Q: What does r²SCAN give for the (10-3) surface of CuAl (space group P21/m) (ending in CuAl over CuAl)?
A: The surface energy is 1.54 J/m2.

Task: estimate the r²SCAN result for a (100)-oriented surface of SrZnPF (space group P4/nmm) (SrZnPF-terminated, with SrZnPF beneath).
Answer: surface energy 0.83 J/m2

Q: What does r²SCAN give for the (001) surface of ZrNi2P2 (space group I4/mmm) (ending in half a plane of Zr over P)?
A: The surface energy is 1.16 J/m2.

Q: What does r²SCAN give for a (101̄)-oriented surface of pseudowollastonite-type SrGeO₃ (space group C2/c) (O-terminated, with Sr beneath)?
A: The surface energy is 0.67 J/m2.

Task: estimate the r²SCAN result for a (111)-oriented surface of cuprite (Cu₂O) (O-terminated, with 4 Cu beneath).
Answer: surface energy 0.83 J/m2

Task: estimate the r²SCAN result for a (101̄0)-oriented surface of C40 CrSi₂ (terminated by half a plane of Cr, with 2 Si beneath).
Answer: surface energy 2.55 J/m2

Q: What does r2SCAN+rVV10 give for the (010) surface of Cs2SiAs2 (space group Ibam) (ending in Cs over As)?
A: The surface energy is 0.21 J/m2.

Q: What does r²SCAN give for a (100)-oriented surface of LaRhIrGe₂ (space group P4/nmm) (LaRhIrGe₂-terminated, with LaRhIrGe₂ beneath)?
A: The surface energy is 1.30 J/m2.

Task: estimate the r²SCAN result for a (101̄)-oriented surface of Sr₂YIrO₆ (space group P2₁/c) (O-terminated, with O and O beneath).
Answer: surface energy 1.39 J/m2

Task: estimate the r²SCAN result for a (001)-oriented surface of perovskite SrSnO₃ (space group Pnma) (terminated by 2 O, with O beneath).
Answer: surface energy 1.42 J/m2

Q: What does r2SCAN+rVV10 give for a (101̄1)-oriented surface of BaCa₂Se₃ (space group P3̄m1) (terminated by half a plane of Ba, with Se beneath)?
A: The surface energy is 0.69 J/m2.

Q: What does r²SCAN give for a (311)-oriented surface of rocksalt VN (terminated by half a plane of V, with N beneath)?
A: The surface energy is 1.96 J/m2.

Q: What does r²SCAN give for the (110) surface of CuWO4 (space group P-1) (ending in O over WO)?
A: The surface energy is 0.27 J/m2.

Task: estimate the r2SCAN+rVV10 result for the (107) surface of Ca4Bi2O (space group I4/mmm) (ending in half a plane of CaBi2 over Ca).
Answer: surface energy 0.91 J/m2

Task: estimate the r²SCAN result for a (201)-oriented surface of Nb₄O₅ (space group P4₂/nmc) (terminated by 2 O, with O, 2 O and Nb beneath).
Answer: surface energy 1.51 J/m2

Task: estimate the r²SCAN result for a (100)-oriented surface of sphene (CaTiSiO₅) (space group C2/c) (O-terminated, with O and CaTiSiO beneath).
Answer: surface energy 0.80 J/m2

Task: estimate the r²SCAN result for the (103) surface of HoPd2Ge2 (space group I4/mmm) (ending in Pd over Ge).
Answer: surface energy 1.03 J/m2

Q: What does r²SCAN give for the (10-10) surface of Zr5Sn3S (space group P63/mcm) (ending in Sn over Zr)?
A: The surface energy is 1.67 J/m2.

Q: What does r2SCAN+rVV10 give for a (010)-oriented surface of Ba₂YbInSe₅ (space group Cmc2₁) (Se-terminated, with InSe beneath)?
A: The surface energy is 0.49 J/m2.

Task: estimate the r2SCAN+rVV10 result for the (10-1) surface of YSc2In3Se6 (space group C2/m) (ending in 2 Se over Se).
Answer: surface energy 0.48 J/m2

Task: estimate the r²SCAN result for a (100)-oriented surface of La₃Ni₂O₇ (space group Cmcm) (O-terminated, with La beneath).
Answer: surface energy 0.99 J/m2

Task: estimate the r²SCAN result for the (100) surface of Co20Al3B6 (space group Fm-3m) (ending in half a plane of Al over B).
Answer: surface energy 2.65 J/m2

Q: What does r²SCAN give for a (210)-oriented surface of Ca₂NF (space group Fd3̄m) (Ca-terminated, with Ca₂N₂F₂ beneath)?
A: The surface energy is 1.08 J/m2.

Q: What does r2SCAN+U give for the (010) surface of SrMg2NiF8 (space group Cmmm) (ending in F over F and SrMg2NiF4)?
A: The surface energy is 0.51 J/m2.

Q: What does r²SCAN give for a (101̄1)-oriented surface of Ti₂AlN MAX phase (terminated by half a plane of N, with Al beneath)?
A: The surface energy is 2.11 J/m2.

Q: What does r²SCAN give for the (100) surface of LaCoAsN (space group P4/nmm) (ending in LaCoAsN over LaCoAsN)?
A: The surface energy is 1.41 J/m2.

Task: estimate the r²SCAN result for a (101̄1)-oriented surface of hexagonal La(OH)₃ (space group P6₃/m) (terminated by half a plane of H, with O, half a plane of H and O beneath).
Answer: surface energy 0.47 J/m2

Task: estimate the r²SCAN result for a (101̄)-oriented surface of Fe₃Al₃Si₂ (space group P1̄) (FeSi-terminated, with Al beneath).
Answer: surface energy 1.53 J/m2

Task: estimate the r²SCAN result for the (100) surface of BaSrAuO3 (space group C2/m) (ending in 2 O over BaSr).
Answer: surface energy 0.69 J/m2

Q: What does r²SCAN give for a (116)-oriented surface of CuAl₂AsSe₂ (space group I4̄m2) (CuAl₂AsSe₂-terminated, with CuAl₂AsSe₂ beneath)?
A: The surface energy is 0.60 J/m2.

Task: estimate the r2SCAN+U+rVV10 result for a (001)-oriented surface of TiCl₃ (space group C2/c) (terminated by 3 Cl, with 2 Ti, pattern: 1 of 2 that end so beneath).
Answer: surface energy 0.10 J/m2

Q: What does r²SCAN give for a (110)-oriented surface of Cr₃RhN (space group Pm3̄m) (terminated by half a plane of Cr, with CrRhN beneath)?
A: The surface energy is 2.33 J/m2.